CaCr2Al20(111) (space group Fd-3m, #227) (3 Al termination above CrAl3 and, on the other side, Ca termination above 3 Al) was studied in r2SCAN meta-GGA, where its mean surface excess energy per unit area equals 1.00 J m-2 and its mean direction-averaged surface stress (tensile positive) equals 2.3 N/m. Ca10Si6F(101) (space group I-42m, #121) (Ca termination above Si, Ca and Si and, on the other side, Si termination above Ca) was studied in r2SCAN meta-GGA, where its mean surface excess energy per unit area equals 0.95 J m-2 and its mean direction-averaged surface stress (tensile positive) equals 0.1 N/m. Within r2SCAN+rVV10, mitrofanovite Pt3Te4(0001) (Te termination above Pt) is found to have a mean surface excess energy per unit area of 0.32 J m-2, a cleavage energy Ecl of 39.7 meV/Å² and a mean direction-averaged surface stress (tensile positive) of 0.6 N/m. Within r2SCAN meta-GGA, L21 Co2FeGe(111) (Ge termination above Co and, on the other side, Co termination above Fe) is found to have a mean surface excess energy per unit area of 2.33 J m-2 and a mean direction-averaged surface stress (tensile positive) of 3.3 N/m. Within r2SCAN meta-GGA, Mn7ZnN2(100) (space group P4/mmm, #123) (Mn4N2 termination above Mn3Zn and, on the other side, Mn3Zn termination above Mn4N2) is found to have a mean surface excess energy per unit area of 1.38 J m-2 and a mean direction-averaged surface stress (tensile positive) of 0.9 N/m. BaIrIn4(101) (space group Pmma, #51) (In termination above Ba and, on the other side, Ba termination above In) was studied in r2SCAN meta-GGA, where its mean surface excess energy per unit area equals 0.86 J m-2 and its mean direction-averaged surface stress (tensile positive) equals 0.7 N/m. Within r2SCAN meta-GGA, YZn12(110) (space group I4/mmm, #139) (half a plane of Zn termination above 2 Zn and 2 Zn and, on the other side, half a plane of Zn termination above YZn2) is found to have a mean surface excess energy per unit area of 1.34 J m-2 and a mean direction-averaged surface stress (tensile positive) of 0.4 N/m. Zn2SeS(01-18) (space group R3m, #160) (Zn2SeS termination above Zn2SeS) was studied in r2SCAN meta-GGA, where its mean surface excess energy per unit area equals 0.46 J m-2 and its mean direction-averaged surface stress (tensile positive) equals 0.3 N/m.